Computed values

Within DFT (PBEsol), NbTaY<sub>2</sub>O<sub>8</sub> in C2 is found to have a calculated VBM–CBM gap of 3.6 eV.